Computed values

Task: estimate the DFT-r2SCAN result for Mo2Al3 [Fdd2].
Answer: phonon-limited resistivity at 300 K 78.4 μΩ cm

Task: estimate the DFT-PBEsol result for Ta4InGeN2 [P-6m2, no. 187].
Answer: phonon-limited resistivity at 300 K 33.4 μΩ cm

Task: estimate the DFT-PBEsol result for Pd2Cu [I4/mmm, no. 139].
Answer: phonon-limited resistivity at 300 K 6.1 μΩ cm

Q: What does DFT-PBEsol give for TaNiSi [F-43m, no. 216] (-1% biaxial strain in the (001) plane)?
A: The phonon-limited resistivity at 300 K is 59.0 μΩ cm.

Task: estimate the DFT-PBEsol result for V3TiC2Ge2 [P3m1, no. 156].
Answer: phonon-limited resistivity at 300 K 28.9 μΩ cm

Task: estimate the DFT-r2SCAN result for PtPdNi2Si2 [P4mm].
Answer: phonon-limited resistivity at 300 K 10.9 μΩ cm

Task: estimate the DFT-PBEsol result for LuCo2BGe [I4mm, no. 107] (on the lattice of LaCo2BGe).
Answer: phonon-limited resistivity at 300 K 31.3 μΩ cm

Q: What does DFT-PBEsol give for Zr2PdPt3Al2 [P3m1, no. 156]?
A: The phonon-limited resistivity at 300 K is 27.4 μΩ cm.

Task: estimate the DFT-PBEsol result for Ba2Zn2SiGe [P-6m2, no. 187].
Answer: phonon-limited resistivity at 300 K 71.5 μΩ cm

Task: estimate the DFT-PBEsol result for V2Co [I4/mcm, no. 140].
Answer: phonon-limited resistivity at 300 K 69.9 μΩ cm

Q: What does DFT-r2SCAN give for Cu3Rh [P6_3/mmc, no. 194]?
A: The phonon-limited resistivity at 300 K is 16.7 μΩ cm.

Task: estimate the DFT-PBEsol result for MgSc2CSn [P4/mmm] (remark: doubtful).
Answer: phonon-limited resistivity at 300 K 25.3 μΩ cm

Task: estimate the DFT-r2SCAN result for YTiNbIr2 [I-4m2].
Answer: phonon-limited resistivity at 300 K 26.5 μΩ cm

Q: What does DFT-PBEsol give for Au2In2SnSb [P-4m2, no. 115]?
A: The phonon-limited resistivity at 300 K is 20.3 μΩ cm.

Q: What does DFT-r2SCAN give for Nb2CN [Cmc2_1, no. 36]?
A: The phonon-limited resistivity at 300 K is 24.3 μΩ cm.

Task: estimate the DFT-PBEsol result for Ti2GaN [R3m, no. 160] (on the lattice of Ti2AlN).
Answer: phonon-limited resistivity at 300 K 22.7 μΩ cm

Q: What does DFT-PBEsol give for PtNiAl2 [I-4m2, no. 119]?
A: The phonon-limited resistivity at 300 K is 10.6 μΩ cm.

Q: What does DFT-PBEsol give for TiAuIn [P6_3/mmc, no. 194]?
A: The phonon-limited resistivity at 300 K is 40.1 μΩ cm.

Task: estimate the DFT-PBEsol result for ZrSc [Pbcm, no. 57] (2 + 2 superlattice).
Answer: phonon-limited resistivity at 300 K 103.7 μΩ cm

Q: What does DFT-r2SCAN give for BaCa [P4/mmm, no. 123]?
A: The phonon-limited resistivity at 300 K is 94.8 μΩ cm.

Task: estimate the DFT-r2SCAN result for BaIrRhB2 [I-4m2, no. 119].
Answer: phonon-limited resistivity at 300 K 33.2 μΩ cm

Q: What does DFT-r2SCAN give for ε-dititanium nitride [P4_2/mnm, no. 136]?
A: The phonon-limited resistivity at 300 K is 23.4 μΩ cm.

Q: What does DFT-PBEsol give for Pt2CdZn [Pmmm, no. 47] (on the lattice of Pt2AgZn)?
A: The phonon-limited resistivity at 300 K is 3.3 μΩ cm.

Q: What does DFT-PBEsol give for CaZnIn [C2/m]?
A: The phonon-limited resistivity at 300 K is 23.1 μΩ cm.

Task: estimate the DFT-PBEsol result for NbNiCuAl [P63mc].
Answer: phonon-limited resistivity at 300 K 68.9 μΩ cm

Q: What does DFT-r2SCAN give for CaPd2PAs [I4mm]?
A: The phonon-limited resistivity at 300 K is 24.5 μΩ cm.

Task: estimate the DFT-r2SCAN result for ScPd2Ag [P4/mmm, no. 123].
Answer: phonon-limited resistivity at 300 K 14.8 μΩ cm

Task: estimate the DFT-PBEsol result for TiMo3 [Immm, no. 71].
Answer: phonon-limited resistivity at 300 K 7.9 μΩ cm

Task: estimate the DFT-PBEsol result for ZrWTiN2 [Cc, no. 9] (remark: doubtful).
Answer: phonon-limited resistivity at 300 K 71.8 μΩ cm

Task: estimate the DFT-PBEsol result for Sc2SeP [R3m].
Answer: phonon-limited resistivity at 300 K 29.4 μΩ cm

Q: What does DFT-PBEsol give for Zr3IrCuNiAl3 [P-6, no. 174]?
A: The phonon-limited resistivity at 300 K is 50.9 μΩ cm.

Task: estimate the DFT-PBEsol result for SrZn2Y [Fm-3m].
Answer: phonon-limited resistivity at 300 K 36.6 μΩ cm